At the HSE06 ΔSCF on r2SCAN geometries level, a Zn atom (neighbours O at 1.94, 1.98 and 1.98 Å; H at 1.61 Å; nearest metal Zn at 2.82 Å; 1.61 Å from the defect) at interstitial H (charge -1; as H on metal; nearest metals Zn at 1.6 Å, Zn at 1.7 Å, In at 2.6 Å, Ga at 2.9 Å and Zn at 3.2 Å) in amorphous In-Ga-Zn-O (In:Ga:Zn = 2:1:1) (remark: not checked against measurements; a learned potential made the glass; usually not the lowest form at this charge; includes a lasting rearrangement of the glass; without the cell's charged background, about 0.2 eV higher per unit of positive charge) shows a Zn 2p core-level binding energy shift relative to the Zn average in the defect-free film of 0.27 eV.

At the PBEsol on r2SCAN+rVV10 geometries level, perovskite-structured GdScO3 (epitaxial (001) film, -3% in-plane biaxial strain, P21/m symmetry, axes apc ≤ bpc) (remark: not checked against measurements) shows an average Born effective charge of Gd along the a axis of 4.02 e, a bb component of the Born effective charge tensor averaged over Gd sites of 3.56 e, a site-averaged BEC of Gd along c of 4.06 e, an average Born effective charge of Sc along the a axis of 4.22 e, a bb component of the Born effective charge tensor averaged over Sc sites of 3.96 e and a site-averaged BEC of Sc along c of 3.96 e.

According to optB88-vdW//rev-vdW-DF2, the reaction TaNF* → TaN* + F* on N-terminated ε-TaN(10-11) (remark: the same calculation in rev-vdW-DF2 missed its lab check) has a reaction barrier measured from the adsorbed reactant of 0.87 eV.

At the r²SCAN level, Cu4TlS3 [P4/mmm] (r2SCAN-relaxed structure) shows an average Fermi velocity of 2.86 ×10⁵ m/s.